Computed values

Q: What does RPBE//rev-vdW-DF2 give for PF₃* on Al-terminated Ni₂Al₃(101̄1) (remark: the same calculation in rev-vdW-DF2 missed its lab check on binding energies; an adsorbate has partly split; some starts fell apart, so it may be short-lived)?
A: The harmonic free energy of adsorption at 10 Pa (200 °C) is 0.01 eV, the harmonic free energy of adsorption at 10 Pa (300 °C) is 0.26 eV and the harmonic free energy of adsorption at 10 Pa (400 °C) is 0.49 eV.

Q: What does RPBE//rev-vdW-DF2 give for AlH₃(N(CH₃)₃) on NiAl(100), Al termination (remark: the same calculation in rev-vdW-DF2 missed its lab check on binding energies)?
A: The harmonic free energy of adsorption at 10 Pa (200 °C) is -0.55 eV, the harmonic free energy of adsorption at 10 Pa (300 °C) is -0.27 eV and the harmonic free energy of adsorption at 10 Pa (400 °C) is 0.00 eV.

Task: estimate the rev-vdW-DF2 result for Al(CH3CH(CH2)CH3)2Cl adsorbed on Al/Cu-terminated θ-CuAl2(101) (remark: this method missed its lab check on binding energies).
Answer: harmonic free energy of adsorption at 10 Pa (200 °C) -0.13 eV, harmonic free energy of adsorption at 10 Pa (300 °C) 0.15 eV and harmonic free energy of adsorption at 10 Pa (400 °C) 0.44 eV

Task: estimate the RPBE//rev-vdW-DF2 result for adsorbed CHCOH on Al/Ru-terminated RuAl(110) (remark: the same calculation in rev-vdW-DF2 missed its lab check on binding energies).
Answer: harmonic free energy of adsorption at 10 Pa (200 °C) -1.19 eV, harmonic free energy of adsorption at 10 Pa (300 °C) -0.91 eV and harmonic free energy of adsorption at 10 Pa (400 °C) -0.63 eV

Q: What does optB88-vdW//rev-vdW-DF2 give for Rh(100) slab with adsorbed atomic F (remark: the same calculation in rev-vdW-DF2 missed its lab check on binding energies)?
A: The harmonic free energy of adsorption at 10 Pa (200 °C) is -3.02 eV, the harmonic free energy of adsorption at 10 Pa (300 °C) is -2.81 eV and the harmonic free energy of adsorption at 10 Pa (400 °C) is -2.61 eV.

Q: What does rev-vdW-DF2 give for Al(C₂H₅)₂Br on Al-terminated D0₂₃-ZrAl₃(110) (remark: this method missed its lab check on binding energies; some starts fell apart, so it may be short-lived)?
A: The harmonic free energy of adsorption at 10 Pa (200 °C) is -0.33 eV, the harmonic free energy of adsorption at 10 Pa (300 °C) is -0.05 eV and the harmonic free energy of adsorption at 10 Pa (400 °C) is 0.22 eV.